{"compound": "C₉H₂₀Cl₂O₄Ti", "space_group": "P1̄", "method": "r2SCAN + spin-orbit coupling", "spin-orbit-induced spin splitting in the valence band [meV]": 0.00, "linear-in-k valence-band spin-splitting parameter [eV Å]": 0.00, "conduction band spin-splitting energy [meV]": 0.00, "conduction-band spin-splitting constant α [eV Å]": 0.00}
{"compound": "N₃Sr₃Ta", "space_group": "P6₃/m", "method": "r2SCAN + spin-orbit coupling", "spin-orbit-induced spin splitting in the valence band [meV]": 0.00, "linear-in-k valence-band spin-splitting parameter [eV Å]": 0.00, "conduction band spin-splitting energy [meV]": 0.00, "conduction-band spin-splitting constant α [eV Å]": 0.00}
{"compound": "C₁₀H₈F₅O₄Re", "space_group": "P1̄", "method": "r2SCAN + spin-orbit coupling", "spin-orbit-induced spin splitting in the valence band [meV]": 0.00, "linear-in-k valence-band spin-splitting parameter [eV Å]": 0.00, "conduction band spin-splitting energy [meV]": 0.00, "conduction-band spin-splitting constant α [eV Å]": 0.00}
{"compound": "Br₆KScSn", "space_group": "P3̄1c", "method": "r2SCAN + spin-orbit coupling", "spin-orbit-induced spin splitting in the valence band [meV]": 0.00, "linear-in-k valence-band spin-splitting parameter [eV Å]": 0.00, "conduction band spin-splitting energy [meV]": 0.00, "conduction-band spin-splitting constant α [eV Å]": 0.00}